## SiO2(101) (α-cristobalite, 4.9 single silanols/nm²), reaction O-InMe2* + H → O-InMe* + CH4 (ligand's removal by a hydrogen atom; following O-H* + InMe3 → O-InMe2* + CH4; the grafted In is bonded to one O and one OH of the surface), in-plane supercell area of 1.63 nm²
rev-vdW-DF2//r2SCAN+rVV10 results
remark: not checked against measurements; a lower path may exist
transition-state energy relative to the separated reactants: -0.28 eV
reverse barrier height measured from the adsorbed product state: 1.87 eV
overall energy barrier including desorption (largest rise from any state to a subsequent one): 0.16 eV